First-principles data

When MoWS$_4$ in Pm, monoclinic (+1.5% biaxial strain parallel to (001)) is calculated with MACE-MPA-0+D3(BJ) (machine-learned potential), the strain energy is 8.190 meV/atom and the average in-plane stress (σ$_{xx}$ + σ$_{yy}$)/2 (tensile > 0) is 4.771 GPa. When TiNbSnSrO$_6$ in F$\bar{4}$3m, cubic (-1.5% biaxial strain parallel to (001)) is calculated with PET-OMAD-S (machine-learned potential), the strain energy is 6.848 meV/atom and the average in-plane stress (σ$_{xx}$ + σ$_{yy}$)/2 (tensile > 0) is -6.043 GPa. When Ti$_5$Te$_2$Se$_2$ in C2/m, monoclinic (-2.4% biaxial strain parallel to (100)) is calculated with PET-OMAD-S (machine-learned potential), the strain energy is 9.699 meV/atom and the average in-plane stress (σ$_{xx}$ + σ$_{yy}$)/2 (tensile > 0) is -3.622 GPa. We ran Stillinger-Weber (force field) on an isolated sheet of WSTe (biaxial strain ε$_∥$ = -0.5%) and found that its strain energy is 0.592 meV/atom and its mean in-plane 2D stress (positive = tensile) is -0.593 N/m. We ran MACE-MPA-0 (machine-learned potential) on Zn$_2$MgO$_3$ in Cm, monoclinic (+1.2% biaxial strain parallel to (100)) and found that its strain energy is 1.892 meV/atom and its average in-plane stress (σ$_{xx}$ + σ$_{yy}$)/2 (tensile > 0) is 2.036 GPa. We ran MACE-MPA-0 (machine-learned potential) on MgTiCo6C2 in P4/mmm (+1% uniaxial strain along [100]) and found that its strain energy is 0.971 meV/atom and its uniaxial stress σ (positive in tension) is 2.946 GPa. When AlGa$_2$N$_3$ in Cm, monoclinic (+1.5% biaxial strain parallel to (001)) is calculated with MACE-MPA-0 (machine-learned potential), the strain energy is 5.047 meV/atom and the average in-plane stress (σ$_{xx}$ + σ$_{yy}$)/2 (tensile > 0) is 4.690 GPa. When cobalt(II) titanate in R$\bar{3}$, rhombohedral (+1.5% biaxial strain parallel to (10$\bar{1}$0)) is calculated with MACE-MPA-0 (machine-learned potential), the strain energy is 4.014 meV/atom and the average in-plane stress (σ$_{xx}$ + σ$_{yy}$)/2 (tensile > 0) is 4.021 GPa. We ran MACE-MPA-0 (machine-learned potential) on In5AlP6 in Cm (-3% uniaxial strain along [001], other dimensions held) and found that its strain energy is 9.264 meV/atom and its uniaxial stress σ (positive in tension) is -3.955 GPa. When TiHfSr$_2$O$_6$ in P4/m, tetragonal (+1.5% biaxial strain parallel to (001)) is calculated with MACE-MPA-0 (machine-learned potential), the strain energy is 5.266 meV/atom and the average in-plane stress (σ$_{xx}$ + σ$_{yy}$)/2 (tensile > 0) is 4.200 GPa. When rock-salt ScN in Fm-3m (-0.75% biaxial strain in the (001) plane) is calculated with PBE, the strain energy is 2.032 meV/atom and the average in-plane stress (σ$_{xx}$ + σ$_{yy}$)/2 (tensile > 0) is -3.464 GPa. We ran PET-OMAD-S (machine-learned potential) on AgLiClBr in P3m1 (+3% biaxial strain in the (10-10) plane) and found that its strain energy is 3.175 meV/atom and its average in-plane stress (σ$_{xx}$ + σ$_{yy}$)/2 (tensile > 0) is 0.725 GPa.